Within r2SCAN, Sc4RuPt2 (R-3m, #166) is found to have a calculated band gap Eg of 0.00 eV. ThH2Cl2 (R-3m) was studied in HSE06, where its calculated minimum direct energy gap equals 4.24 eV, its calculated Eg^SOC equals 3.67 eV and its calculated min. direct gap (incl. SOC) equals 4.09 eV.